Simulation summary

Crystal  Functional  Remark  Result
a-HfO₁.₇₁N₀.₁₉ on 1L WS₂  r2SCAN with hybrid band edges  a learned potential made the glass; this method failed its lab check  CBO (HfO1.71N0.19 minus WS2) 1.936 eV; VBO (barrier for holes from WS2 into HfO1.71N0.19) 1.269 eV
GeH/MoSi₂N₄ heterobilayer  r2SCAN+rVV10  -  interlayer adhesion energy 11.11 meV/Å²; interlayer spacing 2.602 Å; interface dipole 0.075 eV
rhombohedral CaCN₂(011̄2)/cubic CaF₂(110)  r2SCAN+rVV10  -  work of separation (WoS) 1.17 J/m^2; minimum distance across the interface d_min 2.46 Å; interface dipole 1.24 eV
largely disordered Lu on amorphous HfSiO4 with 7 O/nm² between them  r2SCAN with HSE06 band edges  a learned potential made the glass; doubtful  Schottky barrier to the valence band 5.118 eV
P63mc MoN(11-20) on P63/mmc Ru(10-11)  r2SCAN+rVV10  -  work of separation (WoS) 5.01 J/m^2; minimum distance across the interface d_min 2.04 Å; Φ(MoN) − Φ(Ru) -0.95 eV
trigonal PbSb₂O₆(101̄2)/orthorhombic SiS₂(110) junction  r2SCAN+rVV10 with HSE06 band edges  -  valence-band offset (PbSb₂O₆ minus SiS₂) 0.48 eV; conduction-band offset (PbSb₂O₆ minus SiS₂) -0.18 eV
monoclinic ScAl₃N₄(010)/hexagonal WC(112̄0)  r2SCAN+rVV10  this method missed its lab check  electronic contribution to the film's out-of-plane dielectric constant 4.80
P42/mcm AgTaF6(001) on P21/c TaON(100)  r2SCAN+rVV10  -  work of separation (WoS) 1.28 J/m^2; minimum distance across the interface d_min 1.99 Å; interface dipole -0.81 eV
tetragonal Rb₂CaH₄(001)/tetragonal Cu₂CdSnTe₄(001)  r2SCAN+rVV10  -  work of separation (WoS) 0.57 J/m^2; minimum distance across the interface d_min 1.60 Å; interface dipole -1.96 eV
tetragonal ZnSnP₂(100)/cubic ZnS(100), coincidence cell 2  r2SCAN+rVV10  -  interfacial separation energy per unit area 1.69 J/m^2; closest atomic contact across the interface 2.29 Å; interface dipole -0.09 eV
Cd(101̄0)–1L phosphorene interface  r2SCAN+rVV10  -  change in vacuum level upon adsorption of the 2D material 0.285 eV
hexagonal Ti₃Al(0001)/cubic SrTe(100)  r2SCAN+rVV10  -  minimum distance across the interface d_min 2.85 Å; interface dipole 1.71 eV